{"formula": "otherwise H-passivated 4H-SiC(0001) surface with bilayer-high steps", "case": "reaction SiCl2(g) → SiCl2* (addition to dangling bonds; the Si atom bridges the two sites) at an atom of a step's edge and a top atom bonded to it (bare C and bare Si), lateral cell area of 2.62 nm²", "xc": "r²SCAN+rVV10", "zero-point correction to ΔE_rxn, from the separated reactants to the product [eV]": 0.07}
{"formula": "reactant complex of the gas-phase insertion WH2Cp2 + SiCl2 → WH(SiHCl2)Cp2", "case": "in the singlet electronic state", "xc": "ωB97X-D3(BJ)", "S − ΣS(free reactants) at 298 K, 1 bar [J/(mol K)]": -164.6, "Hirshfeld partial charge summed over the first reactant's atoms [e]": 0.37}
{"formula": "amorphous HfO2 with 6.7 OH per nm²", "case": "reaction BuPO3H2 → PC4H10O3* + H* (BuPO3H2 = butylphosphonic acid), 1.19 nm² cell, gas at 10 Pa", "xc": "transition-state theory on HSE06-D3(BJ)//r²SCAN+rVV10", "remark": "r2SCAN+rVV10 missed its lab check on sticking probabilities; no saddle was found; one patch of a glass that a learned potential made", "log10 of the forward rate per site in s⁻¹ at 250 °C, ignoring the reverse reaction": 4.3}
{"formula": "the reaction C2H6* → C2H5* + H* on Hf/N-terminated HfN(100)", "xc": "harmonic transition-state theory on RPBE//rev-vdW-DF2", "remark": "the program warned about an electronic state; the reactant is unbound in this method, so this means little", "log10(k_f/s⁻¹) at 200 °C": -2.6, "log10(k_f/s⁻¹) at 300 °C": -0.1, "log10(k_f/s⁻¹) at 400 °C": 1.6}